O_S substitutional impurity in free-standing monolayer GeS with a puckered honeycomb lattice; HSE06 (remark: an unsure charge correction; such values missed their lab check); (1−/2−) CTL above the VBM: 2.54 eV; (1−/2−) CTL below the CBM: -0.08 eV; ε(-1/-2) vs. vacuum: -3.05 eV
rhombohedral GeTe, boron interstitial; HSE06 (remark: a lower state may be missing; spin-orbit coupling matters here, and is left out; this method missed its lab check); (0/2−) CTL above the VBM: 0.28 eV; (0/2−) CTL below the CBM: 0.44 eV
ZnO, rhenium-on-zinc substitution; DD-RSH-CAM (remark: spin-orbit coupling matters here, and is left out; less sure for a partly filled d or f shell; a charge may not be stable; an unsure finite-size correction; the host's gap may be too wide); (5+/4+) CTL above the VBM: 0.01 eV; (5+/4+) CTL below the CBM: 3.93 eV
zinc-blende BAs, carbon-on-arsenic substitution; HSE06 + a hydrogenic model with r2SCAN's band mass (remark: not checked against measurements); (0/1−) CTL above the VBM: 0.07 eV; (0/1−) CTL below the CBM: 1.75 eV
monoclinic HfO2 in P2_1/c, No. 14, tin-on-hafnium substitution, total magnetic moment 1 μB for q = -1 and 0 μB for q = -2; r2SCAN (remark: one charge is never the lowest (negative U); this method missed its lab check); (1−/2−) CTL above the VBM: 3.63 eV; (1−/2−) CTL below the CBM: 0.95 eV
polar orthorhombic ZrO2, cadmium-on-zirconium substitution; r2SCAN with HSE06 band edges (remark: a charge may not be stable; the host's gap may be too narrow; the carriers probably lie mostly on the host's atoms); (0/1−) CTL above the VBM: 1.03 eV; (0/1−) CTL below the CBM: 4.46 eV; (1−/2−) CTL above the VBM: 1.11 eV; (1−/2−) CTL below the CBM: 4.39 eV
alpha-AlF3 in R-3c, Fe on Al's site; HSE06 (remark: less sure for a partly filled d or f shell; the carriers may be the host's own; a charge may not be stable; the host's gap may be too narrow; this method missed its lab check); (1+/0) CTL above the VBM: 0.96 eV; (1+/0) CTL below the CBM: 9.57 eV
ordered Hf0.5Zr0.5O2 in Pc, No. 7, tungsten-on-hafnium substitution, total magnetic moment 1 μB for q = +1 and 2 μB for q = 0; r2SCAN (remark: this method missed its lab check); (1+/0) CTL above the VBM: 2.77 eV; (1+/0) CTL below the CBM: 1.70 eV
2H-WSe2 in P6_3/mmc, No. 194, iridium-on-tungsten substitution; DD-RSH-CAM (remark: spin-orbit coupling matters here, and is left out; less sure for a partly filled d or f shell); (1+/0) CTL above the VBM: 0.63 eV; (1+/0) CTL below the CBM: 0.88 eV; (0/1−) CTL above the VBM: 0.91 eV; (0/1−) CTL below the CBM: 0.59 eV
alpha-quartz SiO2, vacancy-fluorine pair (V_Si–F_O), lowest formation energy configuration for each q; HSE06 (remark: not checked against measurements); (1+/0) CTL above the VBM: 2.66 eV; shift per unit pressure of the (+1/0) defect level measured from the valence band edge, E_T − E_V: 75 meV/GPa; linear pressure coefficient of E_CBM − ε(+1/0): 30 meV/GPa
N adsorbed on free-standing single-layer 2H-MoTe2; rev-vdW-DF2 (remark: the same atoms are lower as another defect; such values missed their lab check); (0/1−) CTL above the VBM: 0.89 eV; (0/1−) CTL below the CBM: 0.22 eV; ε(0/-1) vs. vacuum: -4.19 eV
Se-site substitutional OH in a single layer of InSe in vacuum; r2SCAN+rVV10 (remark: such values missed their lab check); (1+/0) CTL above the VBM: 1.46 eV; (1+/0) CTL below the CBM: 0.62 eV; ε(+1/0) vs. vacuum: -4.81 eV; (0/1−) CTL above the VBM: 1.74 eV; (0/1−) CTL below the CBM: 0.33 eV; ε(0/-1) vs. vacuum: -4.53 eV
4H-SiC in P6_3mc, No. 186, boron interstitial, μ_tot(q = +1) = 0 μB, μ_tot(q = 0) = 1 μB, q = +1 in a metastable atomic configuration; HSE06 (remark: one charge is never the lowest (negative U)); (1+/0) CTL above the VBM: 2.04 eV; (1+/0) CTL below the CBM: 1.10 eV
FeSi-type RuSi in P2_13, No. 198, fluorine-on-silicon substitution; HSE06 (remark: an unsure finite-size correction; spin-orbit coupling matters here, and is left out; this method missed its lab check); (1+/1−) CTL above the VBM: 0.30 eV; (1+/1−) CTL below the CBM: 0.46 eV
β-Si3N4 in P6_3/m, No. 176, iridium interstitial, total magnetic moment 1 μB for q = 0 and 0 μB for q = -1; HISS (remark: this method missed its lab check); (0/1−) CTL above the VBM: 4.13 eV; (0/1−) CTL below the CBM: 2.50 eV
ordered Ge0.25Si0.75 in P-4m2, No. 115, gadolinium-on-germanium substitution, alloy with ordered site occupancies; DD-RSH-CAM (remark: may be too deep; this method missed its lab check; 4f levels left out); (0/1−) CTL above the VBM: 0.40 eV; (0/1−) CTL below the CBM: 0.50 eV